First-principles data

[r²SCAN] interstitial Tl solute atom in hydrogenated amorphous silicon carbonitride SiCN:H (39% H), in the 0 charge state, mean over the most stable site of each cell (remark: the glass is a bond-switching model): Bader charge of Tl = 0.22 e, net spin moment = 1 μB
[r2SCAN (VASP)] gallium arsenide (GaAs) (F-43m, No. 216), Tl solute atom at an Ga lattice site, coherent TB on (111),, ortho-twin, in the 0 charge state: Bader charge of Tl (on the site nearest the fault plane) = 0.4 e, shortest Tl-As distance (on the site nearest the fault plane) = 2.638 Å, displacement of Tl off its site (on the site nearest the fault plane) = 0.01 Å, Bader charge of Tl (far from the fault) = 0.4 e, shortest Tl-As distance (far from the fault) = 2.634 Å, displacement of Tl off its site (far from the fault) = 0.00 Å